First-principles data

compound  case  method  remark  result
hydroxylated monoclinic HfO2(001), with 7.6 bridging OH per nm², then modified (OH replaced by Cl: 1.9 per nm²)  recoil ejection of HfCl from the surface, surface-normal impulse toward the vacuum on all of HfCl, linked to the slab by 5 Hf–O bonds, its Hf located 2.25 Å below the uppermost atom, 1.06 nm² cell at 0 K  DFT (r2SCAN)  not checked against measurements  frozen-fragment dissociation energy for loss of neutral HfCl 20.56 eV
initially bare Cu(111), then modified (added I: 6.1 per nm²)  recoil ejection of CuI from the surface, kick along the outward normal to the group CuI as a whole with ligands that it shared with its neighbours, which has 9 Cu-Cu and 2 I-Cu bonds to the surface and whose Cu lies 2.22 Å below the highest atom, 0.66 nm² cell at 0 K  PBEsol on r2SCAN geometries  the same calculation in r2SCAN missed its lab check on differences between elements' cohesive energies  frozen-fragment dissociation energy for loss of neutral CuI 4.95 eV
rearranged configuration of F- and NH-bearing amorphous Si<sub>3</sub>N<sub>4</sub>  recoil ejection of Si from the surface, Si atom 1.73 Å below the topmost atom, with 4 Si-N bonds to the surface, recoil along the outward surface normal, 1.16 nm² cell, 0 K  HSE06 on r2SCAN geometries  not checked against measurements; a learned potential made the glass  E<sub>removal</sub> (neutral Si to infinite separation, unrelaxed) 15.31 eV
initially bare Si(100), with buckled dimers (p(2×2)), then modified (added F: 16.9 per nm²)  recoil ejection of F from the surface, kick along the outward normal to the F atom, which has 1 F-Si bond to the surface and is outermost, 1.18 nm² cell at 0 K  DFT (r2SCAN)  this method missed its lab check on differences between elements' cohesive energies  E<sub>removal</sub> (neutral F to infinite separation, unrelaxed) 6.69 eV
OCH<sub>3</sub>-functionalized α-cristobalite SiO<sub>2</sub>(101) at 4.9 nm⁻²  recoil ejection of O from the surface, O atom 3.31 Å below the topmost atom, with 2 O-Si bonds to the surface, recoil along the outward surface normal, 1.63 nm² cell, 0 K  PBEsol on r2SCAN geometries  not checked against measurements  E<sub>removal</sub> (neutral O to infinite separation, unrelaxed) 9.68 eV
adsorbate-free ZnO(10-10) (wurtzite)  recoil ejection of Zn from the surface, PKA: Zn, 3 Zn-O bonds to the surface, depth 0.34 Å below the highest atom, polar angle 50° from the outward normal, random unblocked azimuth, 1.34 nm² cell, 0 K  RPBE on r2SCAN geometries  not checked against measurements  E<sub>removal</sub> (neutral Zn to infinite separation, unrelaxed) 4.79 eV
fluorinated rutile GeO2(110), with 5.6 terminal F and 5.6 bridging F per nm²  recoil ejection of GeF from the surface, outward-normal kick to the whole GeF group incl. shared ligands, 4 Ge-O, 1 Ge-F and 1 F-Ge bonds to the surface, Ge 1.96 Å below the highest atom, 1.07 nm² cell, 0 K  PBEsol on r2SCAN geometries  not checked against measurements  frozen-fragment dissociation energy for loss of neutral GeF 12.77 eV
F-bearing amorphous Al<sub>2</sub>O<sub>3</sub>, rearranged  recoil ejection of AlF2 from the surface, outward-normal kick to the whole AlF<sub>2</sub> group incl. shared ligands, 4 Al-O and 2 F-Al bonds to the surface, Al 2.99 Å below the highest atom, 1.11 nm² cell, 0 K  PBEsol on r2SCAN geometries  not checked against measurements; a learned potential made the glass  frozen-fragment dissociation energy for loss of neutral AlF<sub>2</sub> 12.38 eV